First-principles data

holmium iron boride (HoFeB₄) [#55] | r2SCAN meta-GGA (remark: 4f moments left out; the magnetic order is undecided) | largest atom-resolved magnetic moment 1.56 Bohr magnetons | μ0M 0.00 T | magnitude of the spin polarization at the Fermi level 0.00 % | energy change from FM to the most stable non-FM ordering -1 meV per magnetic atom
Ga-jadeite (NaGaSi₂O₆) | r2SCAN meta-GGA | net magnetic moment μ 0.00 μB per atom
RbSbTe2 [R-3m] | r2SCAN+rVV10 | elastic shear modulus 17 GPa | Young's modulus E 44 GPa
Zr2NiAl3 [R-3m], (11-23) surface | r2SCAN meta-GGA | workfunction 4.02 eV
Cu₃SiO₄ [#67] | r2SCAN+U | theoretical electronic band gap 1.13 eV
CaF2 [Fm-3m] | r2SCAN+rVV10 | volumetric mass density 3.26 g/cc | cohesive energy per atom 5.62 eV atom⁻¹; vs measured: density 3.18 g/cm³ (natural), cohesive energy 374 kcal/mol
LaCr₂Si₂C [#123] | r2SCAN meta-GGA | theoretical electronic band gap 0.00 eV
MnNbOF₅·4H₂O [#4] | the RPA on the spins' coupling (on r2SCAN+U's orbitals) (remark: too small to rank the orders) | RPA energy gain of ferromagnetic over antiparallel alignment 0.0 meV per magnetic atom